Computed values

Compound & Space group & Theory & Result \\
\hline
CuAsF7 & Imma, #74 & r2SCAN & per cent change in a-axis length for a unit-cell volume change of 1 per cent 0.01; percent change in lattice parameter b per 1% change in volume -0.11; per cent change in c-axis length for a unit-cell volume change of 1 per cent 1.11 \\
Chevrel-phase Mo6SrS8 & - & r2SCAN & per cent change in a-axis length for a unit-cell volume change of 1 per cent 0.43; per cent change in c-axis length for a unit-cell volume change of 1 per cent 0.14 \\
RuNb2B2 & P4/mnc, #128 & r2SCAN & per cent change in a-axis length for a unit-cell volume change of 1 per cent 0.33; per cent change in c-axis length for a unit-cell volume change of 1 per cent 0.35 \\
NbLiCs2S4 & P-1, #2 & r2SCAN+rVV10 & per cent change in a-axis length for a unit-cell volume change of 1 per cent 0.25; percent change in lattice parameter b per 1% change in volume 0.43; per cent change in c-axis length for a unit-cell volume change of 1 per cent 0.33 \\
ScCu2YO4 & P-3m1, #164 & r2SCAN & per cent change in a-axis length for a unit-cell volume change of 1 per cent 0.43; per cent change in c-axis length for a unit-cell volume change of 1 per cent 0.13 \\
platinum cobaltate delafossite & - & r2SCAN+U & per cent change in a-axis length for a unit-cell volume change of 1 per cent 0.41; per cent change in c-axis length for a unit-cell volume change of 1 per cent 0.18 \\
Nb5Se4 & I4/m, #87 & r2SCAN & per cent change in a-axis length for a unit-cell volume change of 1 per cent 0.33; per cent change in c-axis length for a unit-cell volume change of 1 per cent 0.34 \\
Fe3Y4B6 & C2/m, #12 & r2SCAN & per cent change in a-axis length for a unit-cell volume change of 1 per cent 0.23; percent change in lattice parameter b per 1% change in volume 0.28; per cent change in c-axis length for a unit-cell volume change of 1 per cent 0.53 \\
GaNa2KO3 & Pnma, #62 & r2SCAN & per cent change in a-axis length for a unit-cell volume change of 1 per cent 0.30; percent change in lattice parameter b per 1% change in volume 0.26; per cent change in c-axis length for a unit-cell volume change of 1 per cent 0.45 \\
BiSbSe3 & Pnma, #62 & r2SCAN+rVV10 & per cent change in a-axis length for a unit-cell volume change of 1 per cent 0.11; percent change in lattice parameter b per 1% change in volume 0.14; per cent change in c-axis length for a unit-cell volume change of 1 per cent 0.75 \\
In8IrYb2 & P4/mmm, #123 & r2SCAN & per cent change in a-axis length for a unit-cell volume change of 1 per cent 0.32; per cent change in c-axis length for a unit-cell volume change of 1 per cent 0.36 \\
La5Sn3Br & P63/mcm & r2SCAN & per cent change in a-axis length for a unit-cell volume change of 1 per cent 0.24; per cent change in c-axis length for a unit-cell volume change of 1 per cent 0.51 \\